According to PBEsol, rhombohedral Li4NCl (R-3m) (+3% isotropic strain within the (10-10) plane) (remark: without LO-TO splitting) has a highest-frequency Γ mode without LO–TO splitting of 595 cm^-1.
At the MACE-MPA-0 (machine-learned potential) level, tetragonal TaNi5Al4 (P4/mmm) (remark: without LO-TO splitting) shows a highest-frequency Γ mode without LO–TO splitting of 331 cm^-1.
At the MACE-MPA-0+D3(BJ) (machine-learned potential) level, CdAl2GeO6 (P-3m1) (remark: without LO-TO splitting) shows a highest-frequency Γ mode without LO–TO splitting of 822 cm^-1.
According to SevenNet-0 (machine-learned potential), tetragonal Sc2CrAg (P4/mmm) (remark: without LO-TO splitting) has a highest-frequency Γ mode without LO–TO splitting of 211 cm^-1.
According to MACE-MPA-0 (machine-learned potential), monoclinic Pt2AgS4 (P2/m) (remark: without LO-TO splitting) has a highest-frequency Γ mode without LO–TO splitting of 360 cm^-1.
According to PET-OMat-S+D3(BJ) (machine-learned potential), monoclinic HSbTe2 (C2/m) (remark: without LO-TO splitting) has a highest-frequency Γ mode without LO–TO splitting of 1915 cm^-1.
According to MACE-MPA-0 (machine-learned potential), Li4CuCl5 (R3m) (remark: without LO-TO splitting) has a highest-frequency Γ mode without LO–TO splitting of 397 cm^-1.
According to PBEsol, rhombohedral Al6Pb5 (R-3c) (remark: without LO-TO splitting) has a highest-frequency Γ mode without LO–TO splitting of 287 cm^-1.
According to optB88-vdW, tetragonal CSe2 (P42/mnm) (remark: without LO-TO splitting) has a highest-frequency Γ mode without LO–TO splitting of 1240 cm^-1.
At the PBEsol level, cubic NaNbO3 (P = 8 GPa) (remark: without LO-TO splitting) shows a highest-frequency Γ mode without LO–TO splitting of 594 cm^-1.
According to PBEsol, hexagonal TaZrSe2 (P63/mmc) (remark: without LO-TO splitting) has a highest-frequency Γ mode without LO–TO splitting of 292 cm^-1.
According to PBEsol, Pd4PtS (C2/m) (remark: without LO-TO splitting) has a highest-frequency Γ mode without LO–TO splitting of 313 cm^-1.
At the PBEsol level, hexagonal TiZnSn (P63/mmc) (remark: without LO-TO splitting) shows a highest-frequency Γ mode without LO–TO splitting of 200 cm^-1.
At the MACE-MPA-0 (machine-learned potential) level, tetragonal NaAlSe2 (I-42d) (remark: without LO-TO splitting) shows a highest-frequency Γ mode without LO–TO splitting of 355 cm^-1.
According to PET-OMat-S (machine-learned potential), orthorhombic Ru5RhCo10 (C222) (remark: without LO-TO splitting) has a highest-frequency Γ mode without LO–TO splitting of 245 cm^-1.
According to PBEsol, trigonal BeZn2SeTe2 (P3m1) (remark: without LO-TO splitting) has a highest-frequency Γ mode without LO–TO splitting of 511 cm^-1.
According to PET-OMat-S+D3(BJ) (machine-learned potential), monoclinic C2N2O6S2 (C2/c) (P = 4.5 GPa) (remark: without LO-TO splitting) has a highest-frequency Γ mode without LO–TO splitting of 1710 cm^-1.
At the SevenNet-l3i5 (machine-learned potential) level, Ge2ZrSnO6 (Pm) (remark: without LO-TO splitting) shows a highest-frequency Γ mode without LO–TO splitting of 702 cm^-1.
At the PET-MAD-S 1.6 (machine-learned potential) level, rhombohedral Sc2InS (R-3m) (remark: without LO-TO splitting) shows a highest-frequency Γ mode without LO–TO splitting of 340 cm^-1.
According to MACE-MPA-0 (machine-learned potential), orthorhombic IrNi5CuPd (Immm) (remark: without LO-TO splitting) has a highest-frequency Γ mode without LO–TO splitting of 271 cm^-1.
According to PET-MAD-S 1.6 (machine-learned potential), orthorhombic VMoN2 (Pmm2) (remark: without LO-TO splitting) has a highest-frequency Γ mode without LO–TO splitting of 602 cm^-1.
At the EAM (force field) level, Ta3Pt2 (I4/mmm) (remark: doubtful: it relaxed to a cell whose proportions differ from the given one's by over 8%; without LO-TO splitting) shows a highest-frequency Γ mode without LO–TO splitting of 142 cm^-1.
At the SevenNet-0 (machine-learned potential) level, CuInSbO4 (Imma) (remark: without LO-TO splitting) shows a highest-frequency Γ mode without LO–TO splitting of 468 cm^-1.
According to SevenNet-0 (machine-learned potential), rhombohedral Nb2Mn3Mo (R-3m) (remark: without LO-TO splitting) has a highest-frequency Γ mode without LO–TO splitting of 293 cm^-1.
According to PBEsol, hexagonal Pd2BiTe (P-6m2) (remark: without LO-TO splitting) has a highest-frequency Γ mode without LO–TO splitting of 186 cm^-1.
According to SevenNet-l3i5 (machine-learned potential), rhombohedral Cs3InF4 (R3m) (remark: without LO-TO splitting) has a highest-frequency Γ mode without LO–TO splitting of 248 cm^-1.
According to PET-OMat-S (machine-learned potential), monoclinic WMoP2As2 (Cm) (remark: without LO-TO splitting) has a highest-frequency Γ mode without LO–TO splitting of 420 cm^-1.
According to Stillinger-Weber (force field), ZnHg2S3 (Cc) (remark: without LO-TO splitting) has a highest-frequency Γ mode without LO–TO splitting of 434 cm^-1.
At the HSE06 level, rhombohedral Cd6Au (R-3) (remark: without LO-TO splitting) shows a highest-frequency Γ mode without LO–TO splitting of 134 cm^-1.
According to PBEsol, orthorhombic VFe2Pd6 (Fmmm) (remark: doubtful; without LO-TO splitting) has a highest-frequency Γ mode without LO–TO splitting of 269 cm^-1.
According to PBEsol, CrMn2Cu (Fm-3m) (remark: doubtful; without LO-TO splitting) has a highest-frequency Γ mode without LO–TO splitting of 264 cm^-1.
At the MACE-MPA-0 (machine-learned potential) level, Sc4AsS3 (I4/mmm) (remark: without LO-TO splitting) shows a highest-frequency Γ mode without LO–TO splitting of 291 cm^-1.